Simulation summary

Formula & Case & Method & Remark & Result \\
\hline
InAs (F-43m) with S on 3.7% of the As sites (6.6×10²⁰ cm⁻³) & periodic array of neutral dopants, at the undoped r2SCAN+rVV10 lattice, no spin-orbit coupling & HSE06 on r²SCAN geometries & this method missed its lab check & calculated E$_g$(charged) − E$_g$(neutral) for the undoped host with as many extra electrons in jellium -0.038 eV \\
SiGe (F-43m) with B on 1.56% of the Si sites (3.7×10²⁰ cm⁻³) & ordered alloy, periodic array of neutral dopants, at the undoped r2SCAN lattice, no spin-orbit coupling & TASK on r²SCAN geometries & the same calculation in HSE06 missed its lab check & calculated ΔE$_g$ (undoped host, same hole density, jellium background) 0.009 eV; conductivity effective mass of the undoped host with an equal hole concentration in jellium 0.273 m₀; ħω_p (unscreened, undoped host with jellium background, equal hole density) 1.36 eV \\
diamond-structure Si (Fd-3m) in which Bi replaces 1.56% of the atoms (N_Bi = 7.7×10²⁰ cm⁻³) & neutral dopants on a regular lattice, r2SCAN cell of the dopant-free crystal, SOC off & TASK on r²SCAN geometries & the same calculation in HSE06 missed its lab check & calculated E$_g$(charged) − E$_g$(neutral) for the undoped host with as many extra electrons in jellium -0.018 eV; Drude effective mass of the pure host with as many conduction electrons on a homogeneous positive background 0.348 m₀; unscreened ħω_p (undoped host, same electron count, jellium background) 1.75 eV \\
thallium-doped germanium (Fd-3m) with a substitutional dopant concentration of 6.8×10²⁰ cm⁻³ (1.56 at.%) & periodic charge-neutral doping, pristine r2SCAN lattice constants, SOC not included, using the L-valley conduction band edge & LAK on r²SCAN geometries & the same calculation in HSE06 missed its lab check & calculated ΔE$_g$ (undoped host, same hole density, jellium background) 0.003 eV; blue shift of the absorption edge of the undoped host at the same hole concentration in jellium 0.592 eV; conductivity effective mass of the undoped host with an equal hole concentration in jellium 0.297 m₀; ħω_p (unscreened, undoped host with jellium background, equal hole density) 1.78 eV \\